Simulation summary

## monoclinic ordered SrHgIn0.5Ga2.5 (C2)
PET-OMat-S (machine-learned potential) results
lowest optical phonon at the zone centre (negative if imaginary): 28.31 cm⁻¹

## tetragonal Fe3 Ta2 Zr1 (P4/mmm), no spin
SCAN results
remark: doubtful: it includes the strain energy of another functional's geometry
energy relative to the ferromagnetic start: 225.1 meV per Fe atom

## trigonal chromium sulfide chloride (P3m1), at 6 GPa
PBEsol+DMFT results
largest lasting moment of a d shell in the paramagnet: 3.059 μB
largest instantaneous moment of a d shell: 3.276 μB

## Ni8Zn (I4/mmm), +1% uniaxial strain along [110]
HSE06 results
density of states within about 0.2 eV of the Fermi level: 0.232 states/eV per atom
spin polarisation near the Fermi level: -7.01 %
largest spin moment on one atom: 0.799 μB

## rhombohedral Co1 Mo2 W1 (R-3m)
EAM (force field) results
remark: doubtful: it relaxed to a cell whose proportions differ from the given one's by over 8%
elastic constant C44: 47.52 GPa
Poisson's ratio (Hill average): 0.344
longitudinal speed of sound in a polycrystal: 4.139 km/s
transverse speed of sound in a polycrystal: 2.021 km/s
elastic Debye temperature: 269.0 K

## Hf2ScN (P63/mmc), -1.5% biaxial strain in the (10-10) plane
r²SCAN results
remark: doubtful
energy relative to the unstrained cell: 7.127 meV/atom

## tetragonal Be1 Cd1 O4 Si1 (I-4), on the lattice of BeCdGeO4
HSE06 results
bulk modulus: 96 GPa

## cubic Co4 Fe1 Pt1 (F-43m), on the lattice of NbCo4Pt
HSE06 results
density of states within about 0.2 eV of the Fermi level: 0.507 states/eV per atom
spin polarisation near the Fermi level: -51.91 %
largest spin moment on one atom: 3.411 μB